compound & symmetry & theory & largest lasting moment of a d shell in the paramagnet [μB] & largest instantaneous moment of a d shell [μB] \\
\hline
orthorhombic Ru2Cl5I & Amm2, #38 & PBEsol+DMFT & 0.292 & 1.400 \\